Q: What does MS1 give for MgNi4Sb2 (space group R-3m)?
A: The DOS near EF (about ±0.2 eV) is 0.578 states/eV per atom.

Task: estimate the LDA result for Ti6InGaN2 (space group P4/mmm) (remark: doubtful: the average over energy may be far from the value at the Fermi level itself, and can even change the other way).
Answer: DOS near EF (about ±0.2 eV) 0.974 states/eV per atom

Task: estimate the r2SCAN+D3(BJ) result for Nb2Se4Te2V (space group P3m1).
Answer: DOS near EF (about ±0.2 eV) 0.737 states/eV per atom, spin polarization P close to the Fermi level -3.22 % and largest atomic spin magnetic moment 1.225 μB

Task: estimate the SOGGA result for FeIn5Y3 (space group P-62m) (remark: not the ground state).
Answer: DOS near EF (about ±0.2 eV) 0.829 states/eV per atom, spin polarization P close to the Fermi level -60.20 % and largest atomic spin magnetic moment 1.814 μB

Task: estimate the LDA result for BiO6PtTl (space group P312).
Answer: DOS near EF (about ±0.2 eV) 0.188 states/eV per atom

Task: estimate the MN12-SX result for W (tungsten) (space group Fd-3m) ((001) in-plane biaxial strain of +2.25%, no out-of-plane cell relaxation).
Answer: DOS near EF (about ±0.2 eV) 0.914 states/eV per atom

Task: estimate the optB88-vdW result for Cr2Ir (space group Cmcm) ((001) in-plane biaxial strain of +3%) (remark: doubtful: the average over energy may be far from the value at the Fermi level itself, and can even change the other way).
Answer: DOS near EF (about ±0.2 eV) 1.160 states/eV per atom

Task: estimate the r²SCAN result for SrMgAg2Au3 (space group C2).
Answer: DOS near EF (about ±0.2 eV) 0.313 states/eV per atom, isotropic shear modulus μ (Hill approximation) 25.68 GPa, E_Hill 69.74 GPa, Poisson's ratio (Hill) 0.358, polycrystalline longitudinal sound velocity 3.293 km/s and S-wave velocity of the polycrystalline material 1.548 km/s

Task: estimate the HSE06 result for GePt2Sc (space group Cmcm).
Answer: DOS near EF (about ±0.2 eV) 0.198 states/eV per atom

Q: What does GGA-PBEsol give for PSbTi2 (space group P63/mmc)?
A: The DOS near EF (about ±0.2 eV) is 0.341 states/eV per atom.

Q: What does GGA-PBEsol give for Rh3PtCu4 (space group P2/m)?
A: The DOS near EF (about ±0.2 eV) is 0.876 states/eV per atom.

Q: What does r²SCAN give for NiSi (nickel monosilicide) (space group Pmmn) (shear strain of +2.4% between the [100] and [001] directions)?
A: The DOS near EF (about ±0.2 eV) is 0.260 states/eV per atom, the average vF is 6.148 10⁵ m/s, the strain energy is 2.594 meV per atom and the shear stress σs is 3.040 GPa.

Task: estimate the GGA-PBEsol result for Pt2Ni2GeSi3 (space group Pm).
Answer: DOS near EF (about ±0.2 eV) 0.262 states/eV per atom

Task: estimate the GGA-PBEsol result for MoSe4Ti (space group Cm).
Answer: DOS near EF (about ±0.2 eV) 0.610 states/eV per atom

Task: estimate the r²SCAN result for CuCo2CrO4 (space group C2/m) (+2.4% biaxial strain in the (001) plane) (remark: doubtful: the run may have ended in a false, metastable or unconverged electronic or spin state).
Answer: DOS near EF (about ±0.2 eV) 0.667 states/eV per atom, spin polarization P close to the Fermi level -1.32 % and largest atomic spin magnetic moment 3.654 μB

Task: estimate the GGA-PBEsol result for PtB (platinum monoboride) (space group I4/mmm) (shear strain of +1.8% between the [110] and [001] directions).
Answer: DOS near EF (about ±0.2 eV) 0.096 states/eV per atom, strain energy 0.758 meV per atom and shear stress σs 0.997 GPa